Computed values

Calculations on a substitutional Mg impurity at the Si site next to the Li interstitial (Mg(Si)–Li(i)) in alpha-quartz SiO2 (most stable geometry for each charge state) with DD-r2SCAN (remark: not checked against measurements) yield a relaxation volume of the defect with charge -1, electron chemical potential at the VBM of 23.8 Å³, a relaxation volume of the defect with charge -1, electron chemical potential at the CBM of 3.1 Å³, a ∂E^f/∂ε_biax, (001) plane, tensile ε > 0, q = -1, EF = VBM of -129 meV/%, a strain derivative of the defect formation energy for uniaxial stress along [100] (tensile strain positive), charge state -1, EF at the VBM, minimum over defect orientations of -81 meV/% and a strain coefficient of the formation energy (tension positive) for uniaxial loading along [100] with free lateral relaxation, most positive over orientations, charge -1, Fermi level at EV of -2 meV/%.